- Be8PO7 (Cm), distant pair: TPSS (remark: doubtful: it includes the strain energy of another functional's geometry) E_int of the pair (< 0 for attraction) -1.402 eV